{"formula": "Mg3Zn4O7", "sg": "Imm2", "xc": "r2SCAN", "a-axis lattice constant [angstrom]": 3.229, "unit-cell edge length b [angstrom]": 22.52, "cell length c [angstrom]": 4.547}
{"formula": "orthorhombic CoNi3Cu2Al6", "sg": "Amm2, no. 38", "case": "silicon at the aluminum position (next to 6 Al, 2 Cu and 6 Ni), 1-in-12 replacement", "xc": "r2SCAN", "a-axis lattice constant [angstrom]": 2.871, "unit-cell edge length b [angstrom]": 5.824, "cell length c [angstrom]": 17.12, "doped-site bond distance d_avg, averaged over the 14 nearest neighbours [angstrom]": 2.622, "relative variation of the volume per atom [%]": -0.698}
{"formula": "monoclinic Zr4NbC2N3", "sg": "Cm, no. 8", "xc": "PBEsol", "a-axis lattice constant [angstrom]": 11.21, "unit-cell edge length b [angstrom]": 6.475, "cell length c [angstrom]": 13.64}
{"formula": "Hf19TiN8", "sg": "P1", "xc": "r2SCAN", "a-axis lattice constant [angstrom]": 7.609, "unit-cell edge length b [angstrom]": 8.158, "cell length c [angstrom]": 8.200}